the gas-phase oxidative addition Ir(C2H4)Cp + CH3CH2I → Ir(C2H4)(C2H5)CpI was studied in ωB97X-D3(BJ), where its q(Ir) (Hirshfeld, reactant 1) equals 0.16 e, its r(C-I) for the reacting bond of reactant 2 equals 2.13 Å, its Mayer bond order of the reacting C-I bond in the second reactant equals 1.03 and its Hirshfeld atomic charge of C at the reaction center in reactant 2 equals -0.08 e.

the gas-phase oxidative addition of SiH2Cl2 to Ir(CH2CHCH2)(CO)2 to form IrH(CH2CHCH2)(SiHCl2)(CO)2 was studied in ωB97X-D3(BJ), where its q(Ir) (Hirshfeld, reactant 1) equals 0.00 e, its r(Si-H) for the reacting bond of reactant 2 equals 1.47 Å, its Mayer bond order of the reacting Si-H bond in the second reactant equals 0.94 and its Si Hirshfeld charge (reactant 2) equals 0.35 e.

the gas-phase oxygen transfer Ir(MeCp) + N2O → IrO(MeCp) + N2 was studied in ωB97X-D3(BJ), where its q(Ir) (Hirshfeld, reactant 1) equals 0.03 e, its r(N-O) for the reacting bond of reactant 2 equals 1.18 Å, its Mayer bond order of the reacting N-O bond in the second reactant equals 1.74 and its Hirshfeld atomic charge of N at the reaction center in reactant 2 equals 0.22 e.

Within ωB97X-D3(BJ), the gas-phase oxidative addition Ir(EtCp) + HCl → IrH(EtCp)Cl is found to have a q(Ir) (Hirshfeld, reactant 1) of 0.04 e, a r(Cl-H) for the reacting bond of reactant 2 of 1.28 Å, a Mayer bond order of the reacting Cl-H bond in the second reactant of 0.99 and a Cl Hirshfeld charge (reactant 2) of -0.13 e.